r²SCAN predicts that tetragonal Ga2SiSe (I-42d, No. 122) (remark: signs depend on the cell's orientation) has a clamped-ion electro-optic coefficient r63 of 3.47 pm/V and a clamped-ion electro-optic coefficient r41 of 3.34 pm/V.
r²SCAN and r²SCAN+rVV10 predicts that CdBeTe2 (Cm) (remark: signs depend on the cell's orientation) has a clamped-ion electro-optic coefficient r11 of -2.39 pm/V, a clamped-ion electro-optic coefficient r42 of 1.65 pm/V, a clamped-ion electro-optic coefficient r31 of 1.49 pm/V, a clamped-ion electro-optic coefficient r33 of -1.43 pm/V, a clamped-ion electro-optic coefficient r53 of 1.58 pm/V and a clamped-ion electro-optic coefficient r23 of 1.75 pm/V.
r²SCAN and r²SCAN+rVV10 gives triclinic ordered InTe0.5S2.5 (P1, No. 1) (remark: signs depend on the cell's orientation) a clamped-ion electro-optic coefficient r13 of 1.52 pm/V, a clamped-ion electro-optic coefficient r31 of 1.33 pm/V, a clamped-ion electro-optic coefficient r53 of 1.48 pm/V, a clamped-ion electro-optic coefficient r33 of -0.77 pm/V, a clamped-ion electro-optic coefficient r11 of 1.14 pm/V and a clamped-ion electro-optic coefficient r23 of 1.02 pm/V.
r²SCAN predicts that orthorhombic ZnCa2P2 (Cmc21, No. 36) (remark: signs depend on the cell's orientation) has a clamped-ion electro-optic coefficient r23 of 0.33 pm/V, a clamped-ion electro-optic coefficient r51 of -0.20 pm/V, a clamped-ion electro-optic coefficient r33 of 0.76 pm/V, a clamped-ion electro-optic coefficient r13 of -0.20 pm/V and a clamped-ion electro-optic coefficient r42 of 0.32 pm/V.